Within BEEF-vdW on rescaled rev-vdW-DF2 geometries, substitutional As on the Si site 3.5 Å below the Ni-terminated δ-Ni<sub>2</sub>Si(100) surface (axes chosen so that b < a < c) (remark: the same calculation in rev-vdW-DF2 missed its lab check on pure metals; the clean slab may be magnetic) is found to have a reaction energy of As-for-Si substitution by AsH<sub>3</sub> gas, with 3/2 H<sub>2</sub>(g) and solid Si as by-products of 0.40 eV.